Calculations on Ir2 Sc3 Sn3 (space group P-62m, No. 189) with r2SCAN yield a DOS at the Fermi level of 0.36 per eV per atom.

Calculations on Ti8MoBi2 (space group C2/m) with r2SCAN yield a DOS at the Fermi level of 0.60 per eV per atom.

With r2SCAN, we obtain for Ga3 Ir2 Pd1 (space group P4/mmm, No. 123) a DOS at the Fermi level of 0.21 per eV per atom.

With r2SCAN, we obtain for Hf5 Zn6 Zr1 (space group Immm, No. 71) a DOS at the Fermi level of 0.22 per eV per atom.

With r2SCAN+rVV10, we obtain for Cu2HgSnTe4 (space group I-42m) a DOS at the Fermi level of 0.027 per eV per atom.

Calculations on Mn2 Nb1 Rh3 (space group Cmmm, No. 65) with r2SCAN yield a DOS at the Fermi level of 0.46 per eV per atom.

Calculations on C2 P1 S1 Ti4 (space group P-6m2, No. 187) with r2SCAN yield a DOS at the Fermi level of 0.40 per eV per atom.

With r2SCAN, we obtain for In1 Ru6 V5 (space group Immm, No. 71) a DOS at the Fermi level of 0.85 per eV per atom.